monoclinic PbTa2O6 (No. 15) by r2SCAN → a-axis lattice thermal conductivity at 300 K (r2SCAN, phonon BTE) 3.19 W/m·K, lattice contribution to the thermal conductivity along b at 300 K (Boltzmann transport, r2SCAN meta-GGA) 3.86 W/m·K, c-axis phonon thermal conductivity κ_ph at T = 300 K (Boltzmann transport equation, r²SCAN meta-GGA) 4.84 W/m·K, cutoff MFP giving half of the total lattice thermal conductivity at 300 K by the BTE with the r2SCAN meta-GGA 25.9 nm, Tr(κ_L)/3 of the isotopically pure material at 300 K (BTE, r2SCAN functional) 3.98 W/m·K, four-phonon contribution to the total scattering rate of heat-carrying phonons at 300 K (BTE, r2SCAN) 8.7 %
triclinic LiMoO2 (No. 2) by r2SCAN → a-axis lattice thermal conductivity at 300 K (r2SCAN, phonon BTE) 16.80 W/m·K, lattice contribution to the thermal conductivity along b at 300 K (Boltzmann transport, r2SCAN meta-GGA) 15.36 W/m·K, c-axis phonon thermal conductivity κ_ph at T = 300 K (Boltzmann transport equation, r²SCAN meta-GGA) 6.31 W/m·K, cutoff MFP giving half of the total lattice thermal conductivity at 300 K by the BTE with the r2SCAN meta-GGA 29.7 nm, Tr(κ_L)/3 of the isotopically pure material at 300 K (BTE, r2SCAN functional) 12.92 W/m·K, four-phonon contribution to the total scattering rate of heat-carrying phonons at 300 K (BTE, r2SCAN) 6.0 %
tetragonal ordered Mg3As1.5P0.5 (No. 137) by r2SCAN+rVV10 → a-axis lattice thermal conductivity at 300 K (r2SCAN, phonon BTE) 3.47 W/m·K, lattice contribution to the thermal conductivity along b at 300 K (Boltzmann transport, r2SCAN meta-GGA) 3.47 W/m·K, c-axis phonon thermal conductivity κ_ph at T = 300 K (Boltzmann transport equation, r²SCAN meta-GGA) 3.65 W/m·K, cutoff MFP giving half of the total lattice thermal conductivity at 300 K by the BTE with the r2SCAN meta-GGA 70.4 nm, Tr(κ_L)/3 of the isotopically pure material at 300 K (BTE, r2SCAN functional) 3.55 W/m·K, four-phonon contribution to the total scattering rate of heat-carrying phonons at 300 K (BTE, r2SCAN) 5.0 %
epsilon-VO(PO4) (No. 9) by r2SCAN → a-axis lattice thermal conductivity at 300 K (r2SCAN, phonon BTE) 7.98 W/m·K, lattice contribution to the thermal conductivity along b at 300 K (Boltzmann transport, r2SCAN meta-GGA) 3.57 W/m·K, c-axis phonon thermal conductivity κ_ph at T = 300 K (Boltzmann transport equation, r²SCAN meta-GGA) 6.90 W/m·K, cutoff MFP giving half of the total lattice thermal conductivity at 300 K by the BTE with the r2SCAN meta-GGA 21.6 nm, Tr(κ_L)/3 of the isotopically pure material at 300 K (BTE, r2SCAN functional) 5.36 W/m·K, four-phonon contribution to the total scattering rate of heat-carrying phonons at 300 K (BTE, r2SCAN) 15.2 %
orthorhombic ZnSb2 (No. 61) by r2SCAN → a-axis lattice thermal conductivity at 300 K (r2SCAN, phonon BTE) 5.02 W/m·K, lattice contribution to the thermal conductivity along b at 300 K (Boltzmann transport, r2SCAN meta-GGA) 5.92 W/m·K, c-axis phonon thermal conductivity κ_ph at T = 300 K (Boltzmann transport equation, r²SCAN meta-GGA) 8.39 W/m·K, cutoff MFP giving half of the total lattice thermal conductivity at 300 K by the BTE with the r2SCAN meta-GGA 156.1 nm, Tr(κ_L)/3 of the isotopically pure material at 300 K (BTE, r2SCAN functional) 6.59 W/m·K, four-phonon contribution to the total scattering rate of heat-carrying phonons at 300 K (BTE, r2SCAN) 10.3 %
orthorhombic CuHgInTe3 (No. 20) by r2SCAN (remark: without scattering by electrons) → a-axis lattice thermal conductivity at 300 K (r2SCAN, phonon BTE) 1.09 W/m·K, lattice contribution to the thermal conductivity along b at 300 K (Boltzmann transport, r2SCAN meta-GGA) 1.72 W/m·K, c-axis phonon thermal conductivity κ_ph at T = 300 K (Boltzmann transport equation, r²SCAN meta-GGA) 1.83 W/m·K, Tr(κ_L)/3 of the isotopically pure material at 300 K (BTE, r2SCAN functional) 1.56 W/m·K, κ_L along the highest-κ direction at 300 K (r2SCAN, BTE) 1.83 W/m·K
BaSr4O5 (C2/m) by r2SCAN → a-axis lattice thermal conductivity at 300 K (r2SCAN, phonon BTE) 4.09 W/m·K, lattice contribution to the thermal conductivity along b at 300 K (Boltzmann transport, r2SCAN meta-GGA) 5.00 W/m·K, c-axis phonon thermal conductivity κ_ph at T = 300 K (Boltzmann transport equation, r²SCAN meta-GGA) 3.83 W/m·K, cutoff MFP giving half of the total lattice thermal conductivity at 300 K by the BTE with the r2SCAN meta-GGA 38.9 nm, Tr(κ_L)/3 of the isotopically pure material at 300 K (BTE, r2SCAN functional) 4.16 W/m·K, four-phonon contribution to the total scattering rate of heat-carrying phonons at 300 K (BTE, r2SCAN) 8.1 %
cubic C (No. 227) by r2SCAN → a-axis lattice thermal conductivity at 300 K (r2SCAN, phonon BTE) 2320.69 W/m·K, lattice contribution to the thermal conductivity along b at 300 K (Boltzmann transport, r2SCAN meta-GGA) 2320.69 W/m·K, c-axis phonon thermal conductivity κ_ph at T = 300 K (Boltzmann transport equation, r²SCAN meta-GGA) 2320.69 W/m·K, cutoff MFP giving half of the total lattice thermal conductivity at 300 K by the BTE with the r2SCAN meta-GGA 631.6 nm, Tr(κ_L)/3 of the isotopically pure material at 300 K (BTE, r2SCAN functional) 3327.66 W/m·K, four-phonon contribution to the total scattering rate of heat-carrying phonons at 300 K (BTE, r2SCAN) 1.0 % [measured: thermal conductivity = 2000 W/(m K) (diamond)]
rhombohedral Sc6MoO12 (No. 148) by r2SCAN → a-axis lattice thermal conductivity at 300 K (r2SCAN, phonon BTE) 4.32 W/m·K, lattice contribution to the thermal conductivity along b at 300 K (Boltzmann transport, r2SCAN meta-GGA) 4.32 W/m·K, c-axis phonon thermal conductivity κ_ph at T = 300 K (Boltzmann transport equation, r²SCAN meta-GGA) 5.77 W/m·K, cutoff MFP giving half of the total lattice thermal conductivity at 300 K by the BTE with the r2SCAN meta-GGA 30.0 nm, Tr(κ_L)/3 of the isotopically pure material at 300 K (BTE, r2SCAN functional) 4.81 W/m·K, four-phonon contribution to the total scattering rate of heat-carrying phonons at 300 K (BTE, r2SCAN) 13.5 %
trigonal CrSiS3 (No. 162) by r2SCAN+rVV10 (remark: without scattering by spins) → a-axis lattice thermal conductivity at 300 K (r2SCAN, phonon BTE) 47.32 W/m·K, lattice contribution to the thermal conductivity along b at 300 K (Boltzmann transport, r2SCAN meta-GGA) 47.32 W/m·K, c-axis phonon thermal conductivity κ_ph at T = 300 K (Boltzmann transport equation, r²SCAN meta-GGA) 2.31 W/m·K, Tr(κ_L)/3 of the isotopically pure material at 300 K (BTE, r2SCAN functional) 32.95 W/m·K, κ_L along the highest-κ direction at 300 K (r2SCAN, BTE) 47.32 W/m·K
monoclinic V2CrMnSi (No. 8) by r2SCAN (remark: without scattering by electrons or spins; metallic, and in good metals electrons carry most of the heat; the lattice part leaves out scattering by electrons, so may be too high) → a-axis lattice thermal conductivity at 300 K (r2SCAN, phonon BTE) 29.46 W/m·K, lattice contribution to the thermal conductivity along b at 300 K (Boltzmann transport, r2SCAN meta-GGA) 34.66 W/m·K, c-axis phonon thermal conductivity κ_ph at T = 300 K (Boltzmann transport equation, r²SCAN meta-GGA) 30.57 W/m·K, Tr(κ_L)/3 of the isotopically pure material at 300 K (BTE, r2SCAN functional) 32.53 W/m·K, κ_L along the highest-κ direction at 300 K (r2SCAN, BTE) 34.66 W/m·K
monoclinic KAl2GeAs (No. 10) by r2SCAN+rVV10 → a-axis lattice thermal conductivity at 300 K (r2SCAN, phonon BTE) 7.30 W/m·K, lattice contribution to the thermal conductivity along b at 300 K (Boltzmann transport, r2SCAN meta-GGA) 8.20 W/m·K, c-axis phonon thermal conductivity κ_ph at T = 300 K (Boltzmann transport equation, r²SCAN meta-GGA) 2.82 W/m·K, cutoff MFP giving half of the total lattice thermal conductivity at 300 K by the BTE with the r2SCAN meta-GGA 25.7 nm, Tr(κ_L)/3 of the isotopically pure material at 300 K (BTE, r2SCAN functional) 6.23 W/m·K, four-phonon contribution to the total scattering rate of heat-carrying phonons at 300 K (BTE, r2SCAN) 11.2 %
monoclinic ZnSnO2 (No. 12) by r2SCAN → a-axis lattice thermal conductivity at 300 K (r2SCAN, phonon BTE) 0.84 W/m·K, lattice contribution to the thermal conductivity along b at 300 K (Boltzmann transport, r2SCAN meta-GGA) 3.32 W/m·K, c-axis phonon thermal conductivity κ_ph at T = 300 K (Boltzmann transport equation, r²SCAN meta-GGA) 1.27 W/m·K, cutoff MFP giving half of the total lattice thermal conductivity at 300 K by the BTE with the r2SCAN meta-GGA 8.7 nm, Tr(κ_L)/3 of the isotopically pure material at 300 K (BTE, r2SCAN functional) 2.05 W/m·K, four-phonon contribution to the total scattering rate of heat-carrying phonons at 300 K (BTE, r2SCAN) 23.4 %
orthorhombic RaTaNbSe4 (No. 57) by r2SCAN → a-axis lattice thermal conductivity at 300 K (r2SCAN, phonon BTE) 3.86 W/m·K, lattice contribution to the thermal conductivity along b at 300 K (Boltzmann transport, r2SCAN meta-GGA) 1.70 W/m·K, c-axis phonon thermal conductivity κ_ph at T = 300 K (Boltzmann transport equation, r²SCAN meta-GGA) 3.22 W/m·K, cutoff MFP giving half of the total lattice thermal conductivity at 300 K by the BTE with the r2SCAN meta-GGA 31.6 nm, Tr(κ_L)/3 of the isotopically pure material at 300 K (BTE, r2SCAN functional) 2.99 W/m·K, four-phonon contribution to the total scattering rate of heat-carrying phonons at 300 K (BTE, r2SCAN) 4.0 %
rhombohedral MgBe2S3 (No. 160) by r2SCAN+rVV10 → a-axis lattice thermal conductivity at 300 K (r2SCAN, phonon BTE) 9.99 W/m·K, lattice contribution to the thermal conductivity along b at 300 K (Boltzmann transport, r2SCAN meta-GGA) 9.99 W/m·K, c-axis phonon thermal conductivity κ_ph at T = 300 K (Boltzmann transport equation, r²SCAN meta-GGA) 4.29 W/m·K, cutoff MFP giving half of the total lattice thermal conductivity at 300 K by the BTE with the r2SCAN meta-GGA 12.4 nm, Tr(κ_L)/3 of the isotopically pure material at 300 K (BTE, r2SCAN functional) 8.23 W/m·K, four-phonon contribution to the total scattering rate of heat-carrying phonons at 300 K (BTE, r2SCAN) 18.9 %
SrSe3 (Pca21) by r2SCAN+rVV10 → a-axis lattice thermal conductivity at 300 K (r2SCAN, phonon BTE) 0.58 W/m·K, lattice contribution to the thermal conductivity along b at 300 K (Boltzmann transport, r2SCAN meta-GGA) 0.62 W/m·K, c-axis phonon thermal conductivity κ_ph at T = 300 K (Boltzmann transport equation, r²SCAN meta-GGA) 0.57 W/m·K, cutoff MFP giving half of the total lattice thermal conductivity at 300 K by the BTE with the r2SCAN meta-GGA 15.6 nm, Tr(κ_L)/3 of the isotopically pure material at 300 K (BTE, r2SCAN functional) 0.59 W/m·K, four-phonon contribution to the total scattering rate of heat-carrying phonons at 300 K (BTE, r2SCAN) 7.5 %